| formula | case | method | remark | electronic energy change of the reaction, ΔE [eV] | Gibbs free energy change at 200 °C for gaseous reactants and products each at 1 bar [eV] | Gibbs free energy change at 300 °C for gaseous reactants and products each at 1 bar [eV] | Gibbs free energy change at 400 °C for gaseous reactants and products each at 1 bar [eV] |
|---|---|---|---|---|---|---|---|
| net ALD reaction IrF6(g) + 3/2 SiH4(g) → Ir(s) + 3 H2(g) + 3/2 SiF4(g) | - | rev-vdW-DF2 | this method missed its lab check, putting depositions too far uphill | -13.72 | -14.79 | -15.00 | -15.21 |
| the reaction Rh(acac)3(g) + 9 (CH3)2NNH2(g) → Rh(s) + 9 CH3NCH2(g) + 9 HCN(g) + 6 CO(g) + 39/2 H2(g) | acac: acetylacetonate | optB88-vdW//rev-vdW-DF2 | this method missed its lab check, putting depositions too far uphill | 24.57 | -4.46 | -9.31 | -14.20 |
| reaction Rh(EtCp)(cod)(g) → Rh(s) + 39/4 C(s) + 21/4 CH4(g) | cod: 1,5-cyclooctadiene | optB88-vdW//rev-vdW-DF2 | this method missed its lab check, putting depositions too far uphill | -5.59 | -8.63 | -9.19 | -9.73 |
| reaction MoOCl4(g) + 11/4 SiH3CH3(g) → MoSi2(s) + 3/4 SiCl4(g) + CO(g) + 17/4 H2(g) + 7/4 CH4(g) + HCl(g) | - | r2SCAN+rVV10//rev-vdW-DF2 | this method missed its lab check, putting depositions too far uphill | -1.29 | -4.18 | -4.71 | -5.24 |